Calculated properties

When lithium rhodium hydride (Li3RhH6) in P2_1/c, monoclinic is calculated with r2SCAN, the partial charge on hydrogen from Bader analysis is -0.47 e.